We ran PET-OMat-S (machine-learned potential) on InYN<sub>2</sub> in #123 and found that its softest optical mode frequency at q = 0 (negative if unstable) is 116.2 cm-1. When titanium orthosilicate in #65 (cell parameters taken from SnSiO<sub>4</sub>) is calculated with r2SCAN meta-GGA, the conduction-band effective mass is 0.90 m_e. We ran PET-OMAD-S (machine-learned potential) on SnZrPb<sub>2</sub>O<sub>6</sub> in #25 (under biaxial strain of +2.4% in the (010) plane) and found that its strain-induced change in total energy is 11.32 meV per atom and its ⟨σ<sub>∥</sub>⟩ (tension positive) is 5.024 GPa. We ran DFT (PBEsol) on PtPdS<sub>2</sub> in #164 and found that its ΔH<sub>f</sub> is -0.18 eV per atom.